[HSE06] L21 CeCu2In, silver incorporated on the copper sublattice (Ag_Cu), site fraction 1/16: density of states N(E) averaged over approximately E_F ± 0.4 eV = 0.299 states/eV per atom